Simulation summary

At the r²SCAN+rVV10 level, WZnAl2 in I4/mmm shows a formation enthalpy of -0.1 eV/atom.

At the DFT (r2SCAN) level, LiCuAl2S4 in Pc shows a formation enthalpy of -1.2 eV/atom.

At the DFT (r2SCAN) level, Pt3AuSi in P4/nmm shows a formation enthalpy of -0.5 eV/atom.

At the DFT (r2SCAN) level, Ir1 La2 O4 in I4/mmm, tetragonal shows a formation enthalpy of -2.7 eV/atom.

According to DFT (r2SCAN), O4 Pd1 Pr2 in I4/mmm, tetragonal has a formation enthalpy of -2.7 eV/atom.

At the r²SCAN+rVV10 level, Cs2 Hf6 P3 Te6 in P3̄1m, trigonal shows a formation enthalpy of -1.2 eV/atom.

According to r²SCAN+rVV10, Ba1 Os2 Sc4 Sn1 in Cmcm, orthorhombic has a formation enthalpy of -0.6 eV/atom.

According to hybrid DFT (HSE06), zinc sulfate (ZnSO₄) in I4̄, tetragonal has a formation enthalpy of -1.5 eV/atom. Measurements on ZnSO4 (orthorhombic, Pnma) find a formation enthalpy of -982.8 kJ/mol, or -1.698 eV/atom (298 K).

According to r²SCAN+U, K3ZnW2O9 in Cmme has a formation enthalpy of -2.0 eV/atom.

At the r²SCAN+D4 level, HfNb9C2P7SBr in R3m shows a formation enthalpy of -1.1 eV/atom.

At the DFT (r2SCAN) level, Ca2AgReO6 in P21/c shows a formation enthalpy of -2.2 eV/atom.

At the r²SCAN+rVV10 level, La4Ga2O in I4/mmm shows a formation enthalpy of -1.2 eV/atom.